We ran HSE06 hybrid DFT on V_Ga near the SiO₂/GaN interface on the polar faces of GaN (depth 1.2 Å in GaN, interface 2 = N-polar (0001̄) GaN meeting SiO₂, 4 N nearest neighbours) (remark: one site in one model; a metastable level; the defect moves or rebonds away from this site; includes a wider rearrangement of the stack; not converged with the cell's size; this method missed its lab check) and found that its defect transition level (0/-1) above EV of GaN is 2.65 eV, its conduction band minimum of GaN minus the (0/-1) charge transition level is 0.56 eV, its (0/-1) charge transition level above the a-SiO₂ VBM is 3.71 eV, its separation between the amorphous SiO₂ conduction-band edge and the 0/-1 trap level, EC − Et is 3.76 eV and its defect transition level (0/-2) above EV of GaN is 2.22 eV.